First-principles data

BN (F-43m, No. 216), W at an interstitial site (W_i), neutral; r2SCAN; nearest-neighbor W–N distance: 2.06 Å; radial force constant of the shortest W–N pair: 19.5 eV/Å²; 2nd to 3rd shortest W–N interatomic distance: 2.06 Å; radial force constant kr between W and each of the 2nd to 3rd closest neighbouring N atoms: 18.0 eV/Å²; interatomic distance r between W and its 4th–6th closest N atoms: 2.08 Å; k_stretch(W–N) for the 4th–6th nearest N: 18.2 eV/Å²